4H-SiC in P6_3mc, No. 186, oxygen–vacancy complex (O_{C}–V_{Si}), minimum-energy configuration at every charge state | DD-r²SCAN (remark: not checked against measurements) | relaxation volume (charge state -1, electron reservoir at the VBM): -0.1 Å3 | relaxation volume ΔV_rel of the -1 charge state, Fermi energy at the conduction band edge: -0.6 Å3 | ∂E^f/∂ε_biax, (001) plane, tensile ε > 0, q = -1, EF = VBM: 22 meV/% | lowest slope of formation energy vs. tensile strain among defect orientations, uniaxial stress along [100], charge -1, Fermi level at the valence band maximum: -21 meV/% | strain coefficient of the formation energy (tension positive) for uniaxial loading along [100] with free lateral relaxation, most positive over orientations, charge -1, Fermi level at EV: 59 meV/%
monoclinic ZrO2 in P21/c, Si on Zr's site, in its lowest form at each charge | DD-r²SCAN (remark: not checked against measurements) | relaxation volume in charge state 0: 3.6 Å3 | slope of the defect formation energy versus biaxial strain in the (001) plane (tensile positive) for charge state 0: 151 meV/% | dE_f/dε (uniaxial stress ∥ [100], tensile ε > 0, q = 0): 10 meV/%
Mo3Al in Pm-3n, Ru on Al's site | r2SCAN | relaxation volume V_rel calculated with a supercell of 216 lattice sites: 1.2 Å3 | minimum interatomic distance between the defect atom and Mo: 2.76 Å | Bader charge on the Ru point-defect atom: -0.90 e
Si-I, indium–vacancy complex (In_{Si}–V_{Si}), minimum-energy configuration at every charge state | DD-r²SCAN (remark: the spin is unsure) | relaxation volume (charge state -1, electron reservoir at the VBM): -11.5 Å3 | relaxation volume ΔV_rel of the -1 charge state, Fermi energy at the conduction band edge: -8.8 Å3 | ∂E^f/∂ε_biax, (001) plane, tensile ε > 0, q = -1, EF = VBM: 90 meV/% | lowest slope of formation energy vs. tensile strain among defect orientations, uniaxial stress along [110], charge -1, Fermi level at the valence band maximum: -20 meV/% | strain coefficient of the formation energy (tension positive) for uniaxial loading along [110] with free lateral relaxation, most positive over orientations, charge -1, Fermi level at EV: 105 meV/%
hexagonal La2O3 in P-3m1, interstitial F, in the lowest form on its migration path | PBEsol (remark: not checked against measurements) | relaxation volume (charge state -1, electron reservoir at the VBM): 4.4 Å3 | relaxation volume ΔV_rel of the -1 charge state, Fermi energy at the conduction band edge: 4.0 Å3
hcp Ru in P6_3/mmc, No. 194, rhenium at a substitutional site (Re_{Ru}) | PBEsol (remark: this method missed its lab check) | relaxation volume: 1.2 Å3 | slope of the defect formation energy versus biaxial strain in the (001) plane (tensile positive): -32 meV/% | slope of defect formation energy vs. axial tensile strain, uniaxial stress in the [100] direction: -12 meV/%
wurtzite AlN in P6_3mc, No. 186, oxygen–yttrium complex (O_{N}–Y_{Al}), minimum-energy configuration at every charge state | r2SCAN (remark: not checked against measurements) | relaxation volume (charge state -1, electron reservoir at the VBM): 17.8 Å3 | relaxation volume ΔV_rel of the -1 charge state, Fermi energy at the conduction band edge: 11.1 Å3 | ∂E^f/∂ε_biax, (001) plane, tensile ε > 0, q = -1, EF = VBM: -439 meV/% | lowest slope of formation energy vs. tensile strain among defect orientations, uniaxial stress along [100], charge -1, Fermi level at the valence band maximum: -166 meV/% | strain coefficient of the formation energy (tension positive) for uniaxial loading along [100] with free lateral relaxation, most positive over orientations, charge -1, Fermi level at EV: -151 meV/%
NiAl in Pm-3m, No. 221, zinc incorporated on the nickel sublattice (Zn_{Ni}) | r2SCAN | relaxation volume V_rel calculated with a supercell of 216 lattice sites: 4.8 Å3 | minimum interatomic distance between the defect atom and Al: 2.56 Å | Bader charge on the Zn point-defect atom: -1.06 e
monoclinic HfO2, fluorine incorporated on the oxygen sublattice (F_{O}), minimum-energy configuration at every charge state | DD-r²SCAN (remark: not checked against measurements) | relaxation volume (charge state -1, electron reservoir at the VBM): 5.8 Å3 | relaxation volume ΔV_rel of the -1 charge state, Fermi energy at the conduction band edge: 4.6 Å3 | ∂E^f/∂ε_biax, (001) plane, tensile ε > 0, q = -1, EF = VBM: -99 meV/% | slope of defect formation energy vs. tensile strain, uniaxial stress along [100], charge -1, Fermi level at the valence band edge: -103 meV/%
RuAl in Pm-3m, No. 221, tantalum incorporated on the aluminum sublattice (Ta_{Al}) | r2SCAN | relaxation volume V_rel calculated with a supercell of 216 lattice sites: 5.4 Å3 | minimum interatomic distance between the defect atom and Ru: 2.62 Å | Bader charge on the Ta point-defect atom: 1.43 e
Ta in Im-3m, No. 229, interstitial fluorine (F_{i}), ground-state configuration, F adjacent to 6 Ta | r2SCAN (remark: rough, from a coarse k-mesh) | relaxation volume: 9.5 Å3
TiSi2 in Cmcm, No. 63, interstitial oxygen (O_{i}) | r2SCAN | relaxation volume V_rel calculated with a supercell of 216 lattice sites: 12.7 Å3 | minimum interatomic distance between the defect atom and Si: 1.64 Å | Bader charge on the O point-defect atom: -1.61 e